PET-OMat-S (machine-learned potential) run on TaNb₂C₃ (P6̄m2) finished: wavenumber of the lowest-lying optical phonon at the Brillouin zone centre (negative if imaginary) = 92.12 cm^-1
PET-OMat-S (machine-learned potential) run on Hf₃WSi₈ (Amm2) finished: wavenumber of the lowest-lying optical phonon at the Brillouin zone centre (negative if imaginary) = 71.31 cm^-1
r2SCAN run on orthorhombic CrB, uniaxially strained by -1% along [010] finished: wavenumber of the lowest-lying optical phonon at the Brillouin zone centre (negative if imaginary) = 293.5 cm^-1
PET-OMat-S (machine-learned potential) run on ordered CdS₀.₅Se₀.₂₅Te₀.₂₅ (P3m1) finished: wavenumber of the lowest-lying optical phonon at the Brillouin zone centre (negative if imaginary) = 26.34 cm^-1
PBE run on TaSe2, sheet, +2% biaxial strain in its plane finished: wavenumber of the lowest-lying optical phonon at the Brillouin zone centre (negative if imaginary) = 125.6 cm^-1
PET-MAD-S 1.6 (machine-learned potential) run on HgGa₅ (P6̄m2) finished: wavenumber of the lowest-lying optical phonon at the Brillouin zone centre (negative if imaginary) = -27.81 cm^-1
PBE run on L12 Ag₃In, (111) in-plane biaxial strain of +1.6% finished: wavenumber of the lowest-lying optical phonon at the Brillouin zone centre (negative if imaginary) = 79.49 cm^-1
MACE-MPA-0+D3(BJ) (machine-learned potential) run on LiAsO2 (P4mm) (remark: doubtful: it relaxed to a cell whose proportions differ from the given one's by over 8%) finished: wavenumber of the lowest-lying optical phonon at the Brillouin zone centre (negative if imaginary) = 79.83 cm^-1
GFN1-xTB (tight binding) run on B₄P₂AsSb (Pmm2), uniaxially strained by +2% along [001], zero transverse strain finished: wavenumber of the lowest-lying optical phonon at the Brillouin zone centre (negative if imaginary) = 114.3 cm^-1
PBEsol run on Sc₃Al₂InN₆ (P31m), at the lattice parameters of Ga₃Al₂InN₆ finished: wavenumber of the lowest-lying optical phonon at the Brillouin zone centre (negative if imaginary) = 127.0 cm^-1, direction-averaged optical dielectric constant = 6.147, long-wavelength refractive index n∞ averaged over polarisation directions = 2.479, linear birefringence (e-ray index minus o-ray index) = 0.007
EAM (force field) run on ordered W₀.₅Mo₀.₅Al₅ (P312) finished: wavenumber of the lowest-lying optical phonon at the Brillouin zone centre (negative if imaginary) = 46.17 cm^-1
EAM (force field) run on Co₃Pt₃Cu₂ (R3m) finished: wavenumber of the lowest-lying optical phonon at the Brillouin zone centre (negative if imaginary) = 32.83 cm^-1
GFN1-xTB (tight binding) run on CuPt-ordered InGaP2 (R3m), +1.5% biaxial strain in the (0001) plane, other dimensions held finished: wavenumber of the lowest-lying optical phonon at the Brillouin zone centre (negative if imaginary) = 56.65 cm^-1
optB88-vdW run on trigonal Se (P3221), +0.8% biaxial strain in the (0001) plane finished: wavenumber of the lowest-lying optical phonon at the Brillouin zone centre (negative if imaginary) = 113.4 cm^-1
LDA run on TaP (P6̄m2), +2.4% biaxial strain in (0001), no Poisson relaxation finished: wavenumber of the lowest-lying optical phonon at the Brillouin zone centre (negative if imaginary) = 320.0 cm^-1
PBEsol run on Rh₃Si₂ (P3̄m1), (0001) in-plane biaxial strain of -2% finished: wavenumber of the lowest-lying optical phonon at the Brillouin zone centre (negative if imaginary) = 184.2 cm^-1
MACE-MPA-0 (machine-learned potential) run on rhombohedral Ba₂BiSbO₆, +1.6% biaxial strain in (101̄0), no Poisson relaxation finished: wavenumber of the lowest-lying optical phonon at the Brillouin zone centre (negative if imaginary) = 15.85 cm^-1
PBE run on ordered Mg₀.₅Hg₀.₅Se (R3m), (0001) in-plane biaxial strain of -1.6% finished: wavenumber of the lowest-lying optical phonon at the Brillouin zone centre (negative if imaginary) = 32.18 cm^-1
SevenNet-l3i5+D3(BJ) (machine-learned potential) run on ordered Rb₀.₅Na₀.₅TaO₃ (P4/mmm) finished: wavenumber of the lowest-lying optical phonon at the Brillouin zone centre (negative if imaginary) = -53.53 cm^-1
GFN1-xTB (tight binding) run on BN (Fmm2), uniaxially strained by +1% along [010] finished: wavenumber of the lowest-lying optical phonon at the Brillouin zone centre (negative if imaginary) = 635.8 cm^-1
PET-OMAD-S (machine-learned potential) run on ordered Ga₀.₅Al₀.₅P (P3m1), pressurized to 2 GPa finished: wavenumber of the lowest-lying optical phonon at the Brillouin zone centre (negative if imaginary) = 63.77 cm^-1
rev-vdW-DF2 run on C (Fmmm), uniaxially strained by +2% along [100] finished: wavenumber of the lowest-lying optical phonon at the Brillouin zone centre (negative if imaginary) = 855.4 cm^-1
PBEsol run on Ca₃O₂Se (P3̄m1) finished: wavenumber of the lowest-lying optical phonon at the Brillouin zone centre (negative if imaginary) = 117.4 cm^-1
PBEsol run on SrBiO₂I (Cmcm), (010) in-plane biaxial strain of +1% finished: wavenumber of the lowest-lying optical phonon at the Brillouin zone centre (negative if imaginary) = 53.00 cm^-1, direction-averaged optical dielectric constant = 5.064, long-wavelength refractive index n∞ averaged over polarisation directions = 2.250